Computed values

formula, system, method, remark, result
a-InGaZnO4, "O atom (bonded to 4 In; 3.28 Å from the defect) at an O vacancy (charge +2; the missing O was bonded to 1 In, 1 Ga and 2 Zn; nearest metals Zn at 2.2 Å, Zn at 2.4 Å, In at 2.4 Å, Ga at 3.0 Å and In at 3.6 Å)", r²SCAN, "not checked against measurements; a learned potential made the glass; includes a lasting rearrangement of the glass; without the cell's charged background, about 0.2 eV higher per unit of positive charge; with the core hole its sign may differ", "ΔEB(O 1s, initial state) with respect to the pristine-film O average 0.46 eV; defect-induced initial-state shift in the O 1s binding energy of the same atom 0.04 eV"
the gas-phase dissociative electron attachment e⁻ + cod → C8H11⁻ (SMILES [CH]1/C=C\CC/C=C\C1) + H, "parent molecule: 1,5-cyclooctadiene", B2GP-PLYP-D3(BJ)//ωB97X-D3(BJ), not checked against measurements, reaction threshold energy from thermochemistry at 0 K 2.97 eV
the aqueous reaction HF + GeF(SiH3)3 → GeF2(SiH3)2 + SiH4, "undissociated molecules at 1 mol/L in pure water, no explicit solvent", ωB97M-V/C-PCM//B3LYP-D4, checked against only a few measurements, ΔG_rxn at 25 °C -52.2 kJ/mol
amorphous In-Zn-O (In:Zn = 5:1) containing one interstitial O2 molecule, "mean over sites beside voids, Fermi level at the conduction band minimum, against O2 gas", r²SCAN, "a learned potential made the glass; not checked against measurements, and a related check on crystals missed; without dispersion", energy of formation for charge state 0 0.64 eV; energy of formation for charge state -1 0.46 eV; energy of formation for charge state -2 0.65 eV
pristine Cu(111), "inhibitor layer of phenylphosphonic acid (bound by PhPO3H2 → PC6H6O3* + ½ H2), 1.48 nm² cell", r²SCAN+rVV10, this method missed its lab check on layers' densities and losses, reaction energy per added molecule from 0 to 0.7 per nm² -1.70 eV; reaction energy per added molecule from 0.7 to 1.3 per nm² -1.81 eV; reaction energy per added molecule from 1.3 to 2 per nm² -2.02 eV; reaction energy per added molecule from 2 to 2.7 per nm² -1.95 eV; reaction energy per added molecule from 2.7 to 3.4 per nm² -1.86 eV; reaction energy per added molecule from 3.4 to 4 per nm² -1.89 eV
(2×1) Si(001) with H termination everywhere else, "band of the rock of GeH3 bonded to Si (mixed with the rock of GeH3 bonded to Ge; motion of the slab's own bonds; 2 modes per cell) at the reacting site after the step Ge2H6(g) → GeH3* + GeH3* (at neighbouring atoms of two dimers in one row (bare Si and bare Ge)), 2.4 nm² cell", rev-vdW-DF2, the product may have lower forms, intensity-weighted mean harmonic frequency 454 cm⁻¹
gaseous In(allyl)Me2, name: (allyl)dimethylindium, ωB97M-V//ωB97X-D3(BJ), -, energy of the optimised cation relative to the vertically ionised molecule -0.94 eV
Ni at the fcc Ag Σ5 (310)[001] symmetric tilt GB, one solute atom per 1.07 nm², RPBE, only its sign in r2SCAN was checked against measurements, "Rice-Wang strengthening energy per solute atom (positive = strengthening, negative = embrittling), solute in its most stable site on either fracture surface 0.21 eV"
cyclo[C(C(CH2)(CH3))CH(O)CHC(CH2)CHCH]* on Ru(0001), -, r²SCAN+rVV10//rev-vdW-DF2, the same calculation in rev-vdW-DF2 missed its lab check, "formation energy referenced to gas-phase CH4, H2O and H2 7.96 eV"
W_N defect in a freestanding h-BN monolayer, -, rev-vdW-DF2, such values missed their lab check, donor level (+1/0) above Ev 0.18 eV; vacuum-aligned ε(+1/0) -5.80 eV; acceptor level (0/-1) above Ev 3.01 eV; vacuum-aligned ε(0/-1) -2.96 eV
"clean Mo(110) vs. methylated amorphous SiO2 as a proxy for SiOCH, with Si-CH3 and OH densities of 2.8 and 1.4 nm⁻²", "initial uptake of MoCl5 after the inhibitor butanal (100 Pa; a full layer wherever it stays), precursor at 10 Pa", transition-state theory on rev-vdW-DF2//r²SCAN+rVV10 (no better than guessing on published processes), "this method missed its lab check on sticking probabilities; first steps on ideal surfaces, not a film's selectivity; one patch of a glass that a learned potential made; the limits are for a further step that takes 1 s or no time; the slab may have a lower form; this approach missed its lab check on selectivity; uptake on Mo(110) is rough", "lower bound on log10 of the ratio of uptake rates, Mo(110) to SiOCH, at 400 °C -4.7; lower bound on log10 of the ratio of uptake rates, Mo(110) to SiOCH, at 550 °C -6.3; upper estimate of log10 of the uptake rate on Mo(110) relative to SiOCH at 400 °C -1.0; upper estimate of log10 of the uptake rate on Mo(110) relative to SiOCH at 550 °C -0.8"
wurtzite AlN, "oxygen at an interstitial site (O_i), charge +1, 1 unpaired electron", r²SCAN + T-matrix, not checked against measurements; the defect's scattering is probably a little low; a weak resonance can come from the cell's size; leaves out scattering by the defect's spin or reorientation, resonance frequency for phonon scattering 5.7 THz
"β-Si3N4 (0001) surface with NH2 and NH densities of 6.0 and 6.0 nm⁻², respectively", "reaction N-H* + MoF6 → N-MoF5* + HF (first ligand exchange), 1.50 nm² cell", HSE06-D3(BJ)//r²SCAN+rVV10 with a ωB97M-V cluster correction, r2SCAN+rVV10 missed its lab check on barriers; a lower path may exist; other bonds change too, backward barrier from the adsorbed products 1.31 eV
Sc(C2H4)Cl2 adsorbate on the Al/Sc-terminated Al3Sc(111) facet, -, rev-vdW-DF2, this method missed its lab check, "ΔEf [Sc(s), CH4(g), HCl(g), H2(g) reference] -3.44 eV"
"HfO2 in the polar orthorhombic Pca2_1 structure with Y replacing 6.25% and Ti replacing 3.12% of the cations, charge-balanced by vacancies on 1.56% of the O sites", "stress-free, one quasi-random Hf29Y2TiO63 cell", HSE06 on r²SCAN+rVV10 geometries, not checked against measurements, theoretical band gap Eg (counting any defect levels) 4.3 eV
bare W(110) vs. a-SiO2 (4.1 OH/nm²), "initial uptake of methoxo(methyl)bis(methylcyclopentadienyl)hafnium after the inhibitor (dimethylamino)trimethylsilane (100 Pa; a full layer wherever it stays), precursor at 10 Pa", transition-state theory on optB88-vdW//r²SCAN+rVV10 (no better than guessing on published processes), "r2SCAN+rVV10 missed its lab check on sticking probabilities; first steps on ideal surfaces, not a film's selectivity; one patch of a glass that a learned potential made; the reference surface relaxed to a lower form; the slab has a lower form; this approach missed its lab check on selectivity; uptake on SiO2 is rough; uptake on W(110) is rough", orders of magnitude by which uptake on W(110) is faster than on SiO2 at 150 °C 24.7; orders of magnitude by which uptake on W(110) is faster than on SiO2 at 250 °C 20.1